Calculated properties

| Crystal | Case | Method | Remark | Result |
|---|---|---|---|---|
| OH-terminated monoclinic HfO2(-111) (2.3 terminal and 2.3 bridging OH nm⁻²) | reaction Ru(dmbd)(CO)3 → RuC9H10O3* (in which the surface's O-H bond parts; Ru(dmbd)(CO)3 = tricarbonyl(2,3-dimethylbutadiene)ruthenium), 10 Pa gas pressure, 1.31 nm² cell | transition-state theory on r²SCAN+rVV10 | this method missed its lab check on sticking probabilities; the product can fall back, so it assumes a further step that takes 1 s | log10 of the net rate per site in s⁻¹, ignoring competing reactions (150 °C) -4.1; log10 of the net rate per site in s⁻¹, ignoring competing reactions (250 °C) -6.5; log10 of the net rate per site in s⁻¹, ignoring competing reactions (350 °C) -8.1; log10 of the net rate per site in s⁻¹, ignoring competing reactions (450 °C) -9.2 |
| amorphous SiO2 surface with an OH density of 4.1 nm⁻² | reaction O-H* + Ru(EtCp)2 → O-Ru(EtCp)* + EtCpH (Ru(EtCp)2 = bis(ethylcyclopentadienyl)ruthenium) at a full inhibitor layer of phenol (bound by phenol + OH* → C6H5O* + H2O; 4.1 per nm²), less one molecule per cell,, 1.45 nm² supercell | ωB97M-V//r²SCAN+rVV10 | not checked against measurements; from a constrained structure, not a true saddle; one patch of a glass that a learned potential made; the slab has a lower form | transition-state energy (relative to the separated reactants) 5.26 eV; activation barrier (from the adsorbed state) 6.34 eV |
| Ru(0001), with a quarter layer of O in hcp hollows (2×2) | MoO2Cl2 adsorbed on a full inhibitor layer of (dimethylamino)trimethylsilane (bound by SiMe3(NMe2) → SiC3H9* + C2H6N*; 1.1 per nm²), less one molecule per cell,, 1.76 nm² cell | transition-state theory on r²SCAN+rVV10 | not checked against measurements; with estimated vibrations | Arrhenius activation energy of molecular desorption (400 °C) 2.43 eV; log10 of the prefactor of molecular desorption in s⁻¹ (400 °C) 17.2; log10 of the rate constant of molecular desorption in s⁻¹ (250 °C) -6.3; log10 of the rate constant of molecular desorption in s⁻¹ (400 °C) -1.0; log10 of the rate constant of molecular desorption in s⁻¹ (550 °C) 2.3 |
| bare W(110) | reaction HfCp(NMe2)3 → C11H22HfN3* + H* (by C-H scission; HfCp(NMe2)3 = (cyclopentadienyl)tris(dimethylamido)hafnium) at a full inhibitor layer of aniline (bound by aniline → C6H6N* + ½ H2; 2.7 per nm²), 1.48 nm² cell, gas at 10 Pa | transition-state theory on r²SCAN+rVV10 | not checked against measurements; with estimated vibrations | Arrhenius activation energy of the reaction from the adsorbed state (250 °C) 1.04 eV; log10 of the prefactor of the reaction from the adsorbed state in s⁻¹ (250 °C) 8.2; log10 of the rate constant of the reaction from the adsorbed state in s⁻¹ (250 °C) -1.8; log10 of the reaction probability per collision (250 °C) -12.7 |
| bare Cu(110) | reaction [C4H9S]* + HfCl4 → Cl* + [C4H9S]HfCl3 at a full inhibitor layer of butanethiol (bound by BuSH → C4H9S* + ½ H2; 5.6 per nm²), 1.08 nm² cell, gas at 10 Pa | transition-state theory on rev-vdW-DF2//r²SCAN+rVV10 | not checked against measurements; from a constrained structure, not a true saddle; the top may be a constrained point on the way into the layer; with estimated vibrations | Arrhenius activation energy of the reaction from the adsorbed state (250 °C) 1.91 eV; log10 of the rate constant of the reaction from the adsorbed state in s⁻¹ (250 °C) -6.3; log10 of the reaction probability per collision (250 °C) -21.1 |
| bare TiN(100) | reaction [C3H4F3S]* + MoCl5 → Cl* + [C3H4F3S]MoCl4 at a full inhibitor layer of CF3C2H4SH (bound by CF3C2H4SH → C3H4SF3* + ½ H2; 5.6 per nm²), less one molecule per cell,, 1.78 nm² cell | optB88-vdW//r²SCAN+rVV10 | not checked against measurements; other bonds change too | reaction energy (from the separated reactants to the separated products) -0.03 eV |